crystal; space group; case; method; remark; result
Sb2InGaSe4Te2; Cm; -; DFT-LDA; -; theoretical E_g 0.0 eV
Bi3SbAs2Se3Te6; -; sheet; DFT-LDA; doubtful; IP 5.5 eV
monoclinic In4SSe3; Pm, No. 6; two-dimensional structure, 2 layers thick; HSE06@PBE; -; theoretical E_g 1.8 eV
TaVN2; P31m; -; DFT (PBE); -; density of states within about 0.4 eV of the Fermi energy 0.224 states/eV per atom
tetragonal AsNa2SbZn2; P4mm, No. 99; neutral Sb-on-As antisite, 24 atoms/cell; DFT (PBE); -; density of states within about 0.4 eV of the Fermi energy 0.071 states/eV per atom
orthorhombic GeSiTi(110) surface; F222, No. 22; slab thickness = 6.4 Å; RPBE; doubtful: it includes the strain energy of another functional's geometry; surface energy γ 1.4 J/m^2
monoclinic hafnium titanium silicide HfTiSi4; P2/c, No. 13; -; PET-OMat-S (machine-learned potential); -; bulk modulus K 133 GPa
rhombohedral cadmium zinc sulfide CdZn4S5(11-20) surface; R3m, No. 160; slab thickness = 5.8 Å; r2SCAN meta-GGA; -; IP 6.2 eV